Simulation summary

compound, space group, theory, result
CsCl3, I4/mcm, r2SCAN+rVV10, D_calc 2.97 g cm⁻³; decomposition energy ΔE_d (compound minus competing phases) 23 meV per atom; cohesive energy of the solid 2.49 eV per atom
NaSr2N, P-3m1, GGA-PBEsol, electron-phonon resistivity at 300 K 12.7 uOhm cm
Zn2SbP2I, C2/c, r2SCAN+rVV10, D_calc 5.20 g cm⁻³; decomposition energy ΔE_d (compound minus competing phases) 54 meV per atom; cohesive energy of the solid 2.74 eV per atom
Lu2Ni2Bi intermetallic, Cmmm, r²SCAN, formation energy from the elements -0.57 eV per atom
NbGeSb, P4/nmm, "PBEsol, from the Fermi surface", mean plasma frequency 2.21 eV
NaNbO3, R3c, r2SCAN+rVV10, wavenumber of the lowest optical phonon at the Γ point 100 cm⁻¹; maximum phonon frequency ω_max at Γ (with NAC) 921 cm⁻¹
Ti2Ru intermetallic, I4/mmm, anisotropic Eliashberg theory in PBEsol, critical temperature within the anisotropic Migdal–Eliashberg formalism 0.5 K
NbOBrCl, C2, r2SCAN+rVV10, formation energy from the elements -1.95 eV per atom